Computed values

| Compound | System | Theory | Remark | Parent-crystal ΔE vs. bulk monoclinic (P21/c) [meV per cation] |
|---|---|---|---|---|
| freestanding ZrO₂ membrane with (001) faces and 6 cation layers, derived from the polar oIII polymorph (Pca2_1) | 1 by 2 cell, polar axis c, positive face gains 1 F⁻ and negative face has as many O swapped out for F per 53 Å² cell | one-shot HSE06 on r2SCAN+rVV10 orbitals and geometries | not checked against measurements | 62.4 |
| slab model of the tetragonal Hf₀.₅Zr₀.₅O₂ (100) surface (P42/nmc, free-standing, 8 cation layers) | Miller indices referred to a 3.6 × 3.6 × 5.2 Å cell, alternating Hf and Zr planes, 1 H₂O adsorbed per 37 Å² cell on each surface | PBEsol on r2SCAN+rVV10 geometries | not checked against measurements | 106.7 |